When Na3MoO3N (Pmn21) is calculated with DFT-r2SCAN, the linear pressure coefficient of E_g is 84.9 meV/GPa, the computed bandgap volume deformation potential α_V is -3.67 eV, the computed derivative of the smallest direct gap with respect to ln V is -1.31 eV and the bulk modulus (K) is 43.3 GPa.

When CaAu2Zn2In (P-3m1) is calculated with DFT-r2SCAN, the shear modulus G is 29.3 GPa, the Young's modulus (Y) is 77.2 GPa, the ν is 0.32, the mass density is 9.39 g/cm3, the bulk modulus (K) is 60.8 GPa and the universal anisotropy is 0.81.

We ran DFT-r2SCAN on WCr2Al intermetallic (Fm-3m, cubic) and found that its computed band-gap energy (incl. SOC) is 0.00 eV.

We ran DFT-r2SCAN on NiRh2Pd2 intermetallic (P-3m1, trigonal) and found that its local magnetic moment on Ni is 1.12 Bohr magnetons, its local magnetic moment on Rh is 0.88 Bohr magnetons and its local magnetic moment on Pd is 0.34 Bohr magnetons.

We ran DFT-r2SCAN on Hf6MnAl2 intermetallic (P-62m, hexagonal) and found that its ρ × λ (worst axis) is 28.9 ×10⁻¹⁶ Ω m².

When C3H14F5N (P-1) is calculated with r²SCAN+rVV10, the C 2p orbital occupancy per atom is 3.2, the C 2p-band center vs. VBM (occupied states) is -2.02 eV, the H 1s orbital occupancy per atom is 0.6, the H 1s-band center vs. VBM (occupied states) is -3.60 eV, the N 2p orbital occupancy per atom is 3.8 and the N 2p-band center vs. VBM (occupied states) is -5.28 eV.

We ran DFT-r2SCAN on Ba2Ag5GaAl4 intermetallic (Amm2, orthorhombic) and found that its hyperbolic bandwidth is 0.00 eV and its average interband dielectric loss factor ε″ over the 800–2500 nm band is 34.

We ran DFT-r2SCAN on B2CCo2Y (I4/mmm, tetragonal) and found that its real part ε_1 of the complex permittivity for 633 nm light is 0.94 and its imaginary dielectric function ε_2(633 nm) is 26.

We ran DFT-r2SCAN on Ni2Pt6Ga intermetallic (P4_2/mnm, tetragonal) and found that its average Ni Bader charge is 0.46 e, its average Pt Bader charge is -0.32 e and its average Ga Bader charge is 1.00 e.

When K2PtO2 (potassium platinum oxide) (Cmc2_1, orthorhombic) is calculated with DFT-r2SCAN, the E_hull is 0.0 meV per atom, the cohesive energy of the solid is 3.82 eV per atom, the mass density is 6.05 g/cm3 and the ΔE_f with SOC is -1.204 eV per atom.

We ran DFT-r2SCAN on ordered Ba0.5Sr0.5CuAs (P-3m1, trigonal) and found that its shear modulus G is 41.6 GPa, its Young's modulus (Y) is 102 GPa, its ν is 0.22, its mass density is 5.87 g/cm3, its bulk modulus (K) is 60.0 GPa and its universal anisotropy is 0.21.

When C16H10BrFO (P-1, triclinic) is calculated with r²SCAN+rVV10 shifted to the HSE06 gap, the n(589 nm, E nearly ⊥ ac) is 1.59, the n (λ = 589 nm, E at 29° to a) is 2.05 and the refractive index at 34° from [001] at a wavelength of 589 nm is 2.49.